First-principles data

[PBEsol on HSE06 geometries] elemental silicon, point defect Sc_Si, charge 0, spin 1/2, about Cs symmetry, nucleus: Si with 4 Si at 2.32 to 2.36 Å, 2.32 Å from the atom with the most spin (remark: sensitive to the k-mesh): local spin population from Voronoi analysis = 0.018 electrons